initially bare Ni(100), after adsorbing 12.5 N per nm² (0.96 nm² cell) was studied in r2SCAN+rVV10 (remark: a lower structure may exist; a rebuilt layer, which a real surface needn't reach; from a provisional projection; its electronic state is in doubt; the slab may be too thin), where its mean N-Ni ICOHP for added N bonded to 5 Ni equals -3.49 eV and its mean ICOBI per N–Ni bond, added N with 5 Ni neighbours equals 0.44.